First-principles data

compound, space group, system, method, remark, result
In3AlAs4, P-43m, "Ag atom occupying an Al lattice site, ordered alloy", HSE06, -, zero-phonon line for electron capture in charge state -1 0.54 eV; relaxation energy for electron capture in charge state -1 0.14 eV; mean phonon energy ħω for electron capture at q = -1 18 meV; lower bound on the HR factor for electron capture at charge -1 8.2; configuration-coordinate crossing-point barrier for electron capture by the -1 charge state 0.27 eV; PL band maximum ħω_max for radiative capture of a CBM electron in charge state -1 0.39 eV
ferroelectric LiTaO3, -, Ag atom occupying a Li lattice site, r2SCAN with HSE06 band edges, a charge may not be stable, zero-phonon line for electron capture in charge state +1 3.58 eV; relaxation energy for electron capture in charge state +1 1.28 eV; mean phonon energy ħω for electron capture at q = +1 53 meV; lower bound on the HR factor for electron capture at charge +1 24.2; configuration-coordinate crossing-point barrier for electron capture by the +1 charge state 1.03 eV; FWHM at 300 K of the luminescence from electron capture by a centre of charge +1 0.70 eV
PbZrO3, Pbam, interstitial Ru, HSE06, a lower state may be missing; this method missed its lab check on levels, "ZPL position for hole capture by a center of charge +1 2.09 eV; dFC (hole capture, initial charge state +1) 0.68 eV; ⟨ħω⟩ (h⁺ capture, initial q = +1) 50 meV; lower limit of the Huang-Rhys parameter for hole capture at q = +1 13.7; crossing-point barrier for nonradiative multiphonon hole capture by the center in charge state +1 0.73 eV; emission peak energy for radiative hole capture in charge state +1 1.41 eV"
HfZrO4, P-1, "interstitial K atom, ordered alloy", r2SCAN with HSE06 band edges, a lower state may be missing, "ZPL position for hole capture by a center of charge 0 4.68 eV; dFC (hole capture, initial charge state 0) 0.61 eV; luminescence band width at 300 K for capture of a hole by the defect with charge 0 0.51 eV"
cubic Dy2O3, -, "Be atom occupying a Dy lattice site, at the 8a Wyckoff position with 6 O nearest neighbours, average distance 2.28 Å", DD-RSH-CAM, this method missed its lab check on levels, zero-phonon line for electron capture in charge state 0 4.33 eV; relaxation energy for electron capture in charge state 0 1.31 eV; mean phonon energy ħω for electron capture at q = 0 46 meV; lower bound on the HR factor for electron capture at charge 0 28.8; configuration-coordinate crossing-point barrier for electron capture by the 0 charge state 1.74 eV; PL band maximum ħω_max for radiative capture of a CBM electron in charge state 0 3.02 eV
orthorhombic GeSe, -, Pd atom occupying a Ge lattice site, DD-RSH-CAM, -, zero-phonon line for electron capture in charge state 0 0.79 eV; relaxation energy for electron capture in charge state 0 0.23 eV; mean phonon energy ħω for electron capture at q = 0 20 meV; lower bound on the HR factor for electron capture at charge 0 11.4; configuration-coordinate crossing-point barrier for electron capture by the 0 charge state 0.34 eV; PL band maximum ħω_max for radiative capture of a CBM electron in charge state 0 0.56 eV
Al7BN8, Cm, "Pt atom occupying a B lattice site, ordered alloy", DD-RSH-CAM, -, zero-phonon line for electron capture in charge state 0 3.17 eV; relaxation energy for electron capture in charge state 0 0.72 eV; mean phonon energy ħω for electron capture at q = 0 80 meV; lower bound on the HR factor for electron capture at charge 0 9.0; configuration-coordinate crossing-point barrier for electron capture by the 0 charge state 2.10 eV; PL band maximum ħω_max for radiative capture of a CBM electron in charge state 0 2.45 eV
cubic SrTiO3, -, Rh atom occupying a Ti lattice site, HSE06, -, zero-phonon line for electron capture in charge state 0 2.14 eV; relaxation energy for electron capture in charge state 0 0.85 eV; mean phonon energy ħω for electron capture at q = 0 88 meV; lower bound on the HR factor for electron capture at charge 0 9.8; configuration-coordinate crossing-point barrier for electron capture by the 0 charge state 0.48 eV; PL band maximum ħω_max for radiative capture of a CBM electron in charge state 0 1.29 eV